We ran r²SCAN ΔSCF on r²SCAN+rVV10 geometries on a surface Zr atom (bonded to 6 O, and to I of the adsorbate; 1.4 Å below the adsorbate-free surface's top heavy atom; one of 4 alike) beside reacted TiI4 (split into I3Ti (on O and Zr) and I (on Zr)) on clean m-ZrO2(-111) (coverage 0.75 × 10¹⁴ cm⁻²) (remark: its lab check passed, but had no case like this; its calibration, in a metal, may not carry over; other products may be lower; less sure for a transition metal in a compound) and found that its core-level Zr 3d5/2 binding energy (from the vacuum level of the adsorbate-free surface, calibrated to one measured line) is 186.77 eV.